{"formula": "zinc-blende gallium arsenide", "case": "cobalt substituting for gallium (CoGa), charge -1, spin 3/2, about Td symmetry, nucleus: As with 1 Co at 2.42 Å and 3 Ga at 2.43 Å, 2.42 Å from the atom with the most spin, mean of 4 alike", "xc": "HSE06", "⁷⁵As nuclear quadrupole coupling constant [MHz]": -81.7, "η_EFG": 0.00, "atomic spin population (Voronoi partitioning) [electrons]": 0.038, "s contribution to the site's PAW-sphere spin magnetisation [electrons]": 0.005, "p-orbital spin population in the atom's PAW sphere [electrons]": 0.007, "d-orbital spin population in the atom's PAW sphere [electrons]": 0.002}